DFT results

We ran r²SCAN on NaMoTe2 in R-3m and found that its net moment is 0.0 μB/atom.
When Li4Co3CrO8 in P3m1 is calculated with r2SCAN+U, the net moment is 0.0 μB/atom.
We ran r²SCAN on MgFeCrO4 in Cmc21 and found that its net moment is 0.0 μB/atom.
When K3Cu2AgP2 in C2/m is calculated with r²SCAN, the net moment is 0.0 μB/atom.
When Y3CoIr2Sn3 in P-62m is calculated with r²SCAN, the net moment is 0.0 μB/atom.
We ran r2SCAN+rVV10 on LiBaP in P63/mmc and found that its net moment is 0.0 μB/atom.
When KMnFeO4 in P1 is calculated with r2SCAN+U (remark: the magnetic order is undecided), the net moment is 0.3 μB/atom.
We ran r2SCAN+U+rVV10 on SrMn2O4 in I41/a and found that its net moment is 0.0 μB/atom.
When CsCl-type ZrPd is calculated with r²SCAN, the net moment is 0.0 μB/atom.
We ran r2SCAN+rVV10 on K2Pb2TeSe2 in I212121 and found that its net moment is 0.0 μB/atom.
When cubic perovskite TlMnF3 is calculated with HSE, the net moment is 0.0 μB/atom.
When RbMg2AlSe4 in Ama2 is calculated with HSEsol, the net moment is 0.0 μB/atom.
When Mn2Rh4AlSb in P4/mmm is calculated with r²SCAN, the net moment is 1.3 μB/atom.
When TlCr2SbO6 in R-3 is calculated with r2SCAN+rVV10, the net moment is 0.0 μB/atom.
We ran r2SCAN+rVV10 on NiSO3·5H2O in P1 (remark: the magnetic order is undecided) and found that its net moment is 0.1 μB/atom.
We ran r²SCAN on Li4NiWO6 in C2 (remark: the magnetic order is undecided) and found that its net moment is 0.0 μB/atom.